First-principles data

formula; space group; system; method; remark; ¹⁷O quadrupolar coupling constant C_Q [MHz]; spin density integrated over the atom's Voronoi cell [electrons]
α-quartz SiO2; P3221; B on Si's site next to interstitial H, charge +1, spin 1/2, about C1 symmetry, nucleus: O with 2 Si at 1.60 to 1.64 Å, 2.63 Å from the atom with the most spin; r2SCAN on HSE06 geometries; HSE06, which gave the structure, may spread the hole too far; -5.07; 0.054
monoclinic hafnium(IV) oxide; -; O-Si pair (O_i–Si_Hf), charge +1, spin 1/2, about C1 symmetry, nucleus: O with 1 Si at 1.77 Å and 2 Hf at 2.08 to 2.18 Å, 2.28 Å from the atom with the most spin; r2SCAN on HSE06 geometries; -; -2.80; 0.110